Calculated properties

Formula; Symmetry; Case; Method; Remark; Result; measured
(100) monoclinic Y2Cu2O5 surface; C2/m, No. 12; film 11.5 angstroms in thickness; vdW-DF3-opt2; -; N(E) within ~0.2 eV of EF 0.304 states/eV per atom; -
W2S3Se; Cm; sheet, 1 layer; rev-vdW-DF2; -; direction-averaged hole mass mh (harmonic mean) 0.442 m_e; -
orthorhombic NpSb2 (neptunium diantimonide); Cmce, No. 64; -; SOGGA; -; "N(E) within ~0.4 eV of EF 2.259 states/eV per atom; spin polarization near the Fermi level 84.98 %; largest local magnetic moment (spin contribution) 3.638 μ_B"; ordered moment = 1.9 μB (LaSb2 type, for Np)
rhombohedral MnCo2Al4; R-3m, No. 166; Hf(Mn), 1-in-6 replacement; PBEsol; -; energy of substitution 0.5 eV; -
triclinic Na2Te2AsPO10; P1, No. 1; -; LC-ωPBE; doubtful: it includes the strain energy of another functional's geometry; formation energy referenced to the P-1 phases of NaTePO5 and NaTeAsO5 4.558 meV/atom; -
monoclinic Hf5C3Sn2; C2/m, No. 12; P(C) (site 2 of 2), 1-in-9 replacement; optPBE-vdW; -; N(E) within ~0.4 eV of EF 0.325 states/eV per atom; -
rhombohedral Cr4GeSe8; R-3m, No. 166; Mn(Cr) (site 2 of 2), 1-in-8 replacement; PBEsol; -; "N(E) within ~0.4 eV of EF 0.464 states/eV per atom; spin polarization near the Fermi level 73.33 %; net μ_spin per cell 21.2 μ_B; largest local magnetic moment (spin contribution) 3.015 μ_B"; -
orthorhombic MoAl2; Cmcm, No. 63; -; HISS; -; calculated bandgap energy 0.0 eV; MoAl2 (phase not stated): band gap = 0 eV (metallic, no gap)
(100) monoclinic VMo4 surface; C2/m, No. 12; film 6.3 angstroms in thickness; r2SCAN+SOC; -; calculated bandgap energy 0.0 eV; -
triclinic Sc8Te5S3Se2; P1, No. 1; -; r2SCAN; -; "density 4.766 g cm⁻³; average nearest-neighbor distance 2.700 Å; unit-cell parameter a 6.832 Å; lattice parameter b 7.875 Å; unit-cell edge length c 8.871 Å; average nearest-neighbor distance around Te (CN = 4) 2.878 Å"; -
(11-20) hexagonal ScAgSn surface; P-6m2, No. 187; film 11.7 angstroms in thickness; HSE06; -; N(E) within ~0.2 eV of EF 0.468 states/eV per atom; -
In6Ga2TeSe7; Cm; sheet, 2 layers; rVV10; doubtful; IP 5.4 eV; -